monoclinic HfO₂ (#14), vanadium at the Hf position, M_tot = 1 μ_B at q = 0, M_tot = 2 μ_B at q = -1 by r2SCAN -> mass-weighted displacement ΔQ between charge states 0 and -1 1.91 amu^½ Å, largest single-atom relaxation between charge states 0 and -1 0.12 Å